* Y2Pt4AuGa3 (space group P-4m2): r2SCAN meta-GGA principal component of the electric field gradient at the yttrium site 6.84 ×10²¹ V/m², yttrium electric field gradient (EFG) asymmetry parameter 0.01